{"formula": "Sc4IrNiCu2 intermetallic", "sg": "R-3m", "case": "neutral vacancy on the iridium sublattice, 32-atom supercell", "xc": "PBEsol", "mean density of states in a window of roughly ±0.4 eV centred on EF [states/eV per atom]": 0.734}
{"formula": "CsO4Br (001)", "sg": "I4_1/amd", "case": "7.4 Å thin film", "xc": "HSE12s", "IP [eV]": 8.94}
{"formula": "Er4Co4B3C", "sg": "Fmmm", "xc": "PBEsol", "mean atomic volume [Å^3/atom]": 15.3}
{"formula": "cesium rubidium manganese oxide (Cs2RbMnO4)", "sg": "Imm2", "case": "(100) face, 6.3 Å thin film", "xc": "HISS", "magnetization M [μ_B/atom]": 0.25}
{"formula": "FeGaAl", "sg": "I4mm", "xc": "rSCAN", "remark": "doubtful: the gap is so narrow that the bands may be inverted", "direction-averaged hole mass mh (harmonic mean) [m0]": 0.242}
{"formula": "ScZr2In3 intermetallic", "sg": "Cmmm", "case": "lutetium-on-scandium substitution, substitution level 1/6", "xc": "r2SCAN", "length of lattice vector a [Å]": 4.460, "lattice constant b [Å]": 13.40, "cell length c [Å]": 4.435, "mean distance between the dopant and its 12 nearest neighbours [Å]": 3.172, "volume change per atom [%]": 0.562}
{"formula": "HfTiCu intermetallic", "sg": "P4/nmm", "case": "(001) face, 10.6 Å thin film", "xc": "PBEsol+SOC", "mean density of states in a window of roughly ±0.2 eV centred on EF [states/eV per atom]": 1.361}
{"formula": "Ta5Mo4Pt intermetallic", "sg": "P4/mmm", "case": "(110) face, 9.1 Å thin film", "xc": "HSE06", "WF [eV]": 4.71}
{"formula": "Sr3SiCl2", "sg": "Immm", "xc": "r2SCAN+D3(BJ)", "mean atomic volume [Å^3/atom]": 30.6}
{"formula": "Ta2NbN3", "sg": "P63/mmc", "case": "Sb substituting for Ta, 1 in 16", "xc": "PBEsol", "substitution energy [eV]": 5.78}
{"formula": "cubic hafnium pyrovanadate", "sg": "Pa-3", "case": "zirconium-on-vanadium substitution, substitution level 1/8", "xc": "SCAN+rVV10", "net spin magnetic moment per cell [Bohr magnetons]": 1, "largest on-site spin moment [Bohr magnetons]": 0.113}
{"formula": "Mg3Zr2TaZn3Sn3", "sg": "P-1", "xc": "PET-MAD-S 1.6 (machine-learned potential)", "G_VRH [GPa]": 44.35, "Hill-averaged Young's modulus [GPa]": 113.0, "maximum zone-centre phonon frequency ω_max of the modelled cell [1/cm]": 302.8, "mixing energy relative to MgZrZnSn and MgTaZnSn in the Pmmm structure [meV atom⁻¹]": -1.318, "ν_VRH": 0.274, "polycrystalline longitudinal sound velocity [km/s]": 4.472}
{"formula": "barium indium arsenide (BaInAs)", "sg": "Pnma", "xc": "r2SCAN+SOC", "heat of formation [eV atom⁻¹]": -1.02}
{"formula": "Pd2GeO6", "case": "sheet", "xc": "r2SCAN", "conduction band minimum below the vacuum level [eV]": 6.38}
{"formula": "Cd2ZnHgSe2Te2", "sg": "Cm", "xc": "PBEsol", "mixing energy relative to CdZnSeTe and CdHgSeTe in the R3m structure [meV atom⁻¹]": -1.577}
{"formula": "Ba3MnN3", "sg": "P63/m", "case": "(0001) surface, 10.9 Å film", "xc": "HSE06", "magnetization M [μ_B/atom]": 0.14}
{"formula": "VNi5 intermetallic", "case": "(110) film, ~9 Å thick ({311} of the parent cubic lattice)", "xc": "vdW-DF2", "WF [eV]": 4.84}
{"formula": "TiRh5Zn2", "sg": "I4/mmm", "case": "neutral Rh vacancy (next to 8 Rh and 4 Ti), 32-atom cell, from the pure elements", "xc": "PET-OMAD-S (machine-learned potential)", "defect formation energy [eV]": 2.36}
{"formula": "PtAg2Cu3 intermetallic", "sg": "Pmmm", "case": "(110) face, 4.4 Å thin film", "xc": "HSE06", "remark": "doubtful: it includes the strain energy of another functional's geometry", "surface energy γ [J/m2]": 1.05}
{"formula": "MoSeTe", "sg": "Pnnm", "case": "sheet, layer count 1", "xc": "r2SCAN+D3(BJ)", "energy of cleavage [J/m2]": 0.44}
{"formula": "tin selenide (SnSe5)", "sg": "C2/m", "xc": "MACE-MPA-0+D3(BJ) (machine-learned potential)", "lowest ω_opt(Γ) (< 0 if imaginary) [1/cm]": 63.52}
{"formula": "beryllium silver tin sulfide (BeAg2SnS4)", "sg": "I-4", "case": "germanium-on-tin substitution, substitution level 1/4", "xc": "MACE-MPA-0 (machine-learned potential)", "substitution energy [eV]": 0.15}
{"formula": "calcium manganese oxide (Ca2MnO3)", "sg": "Immm", "xc": "r2SCAN", "Debye temperature (elastic) [K]": 600.1}
{"formula": "V4W5 intermetallic", "sg": "I4/mmm", "case": "(100) face, 9.2 Å thin film", "xc": "HSE06", "magnetization M [μ_B/atom]": 0.54}